First-principles data

We ran HSE06 on rhombohedral Cr2GeVSe6 (R3, rhombohedral) and found that its calculated band gap is 0.0 eV.